Calculated properties

At the r2SCAN meta-GGA level, the (11-20) surface of HfZrAsP in P-3m1 (7.4 Å film) shows a density of electronic states g(E) within roughly 0.2 eV on either side of the Fermi level of 0.550 states/eV per atom. At the HISS level, Sr2Pd4P3 in I-4m2 shows a computed energy gap of 0.00 eV. According to DFT (PBEsol), substitutional yttrium on the platinum site (YPt) in A15 Nb3Pt in Pm-3n (1 in 8) has an energy of substitution of 3.57 eV. At the r²SCAN+D4 level, the (100) face of Cd2ZnTe3 in C2 (13.5 Å film) shows an EA of 3.71 eV. At the optB88-vdW level, L12 NbRu3 shows a density of electronic states g(E) within roughly 0.4 eV on either side of the Fermi level of 1.105 states/eV per atom. According to TASK, a sheet of AsSBr in P21/m (2 layers) has an ionisation energy of 6.41 eV. According to rev-vdW-DF2, the (100) face of SrAu2Al2 in I4/mmm (8.6 Å film) has a work function of 3.92 eV. According to r2SCAN meta-GGA, the (11-20) face of YAu2In in P63/mmc (9.4 Å film) has a surface energy per unit area of 1.09 J/m^2.